1. Cs₂PtC₂(10-10)/Ta₃N₅(001), coincidence cell 2: r²SCAN+rVV10 with HSE06 band edges ΔEv (film relative to the substrate) 0.572 eV, ΔEc (film relative to the substrate) -0.149 eV
2. LuN(100)/MgSb₂O₆(100): r²SCAN+rVV10 with HSE06 band edges ΔEv (film relative to the substrate) 1.99 eV, ΔEc (film relative to the substrate) -0.214 eV
3. XeF₄(10-2)/LaRhO₃(001): r²SCAN+rVV10 with HSE06 band edges ΔEv (film relative to the substrate) -2.04 eV, ΔEc (film relative to the substrate) 0.456 eV
4. SiGe(110)/Si₃Ge(112) [diamond structure (110)]: r²SCAN+rVV10 with HSE06 band edges ΔEv (film relative to the substrate) 0.215 eV, ΔEc (film relative to the substrate) 0.399 eV
5. BaMoO₄(001)/tetragonal BaTiO₃(100): r²SCAN+rVV10 with HSE06 band edges ΔEv (film relative to the substrate) -1.52 eV, ΔEc (film relative to the substrate) 0.721 eV
6. CaMg₂Bi₂(0001)/tetragonal BaTiO₃(100): r²SCAN+rVV10 with HSE06 band edges ΔEv (film relative to the substrate) 3.86 eV, ΔEc (film relative to the substrate) 1.14 eV
7. Cs₂S(001)/AgGaS₂(101), coincidence cell 2: r²SCAN+rVV10 with HSE06 band edges ΔEv (film relative to the substrate) 0.630 eV, ΔEc (film relative to the substrate) 1.58 eV
8. Ca₄Sb₂O(001)/SrO(100): r²SCAN+rVV10 with HSE06 band edges ΔEv (film relative to the substrate) 3.34 eV, ΔEc (film relative to the substrate) -0.0708 eV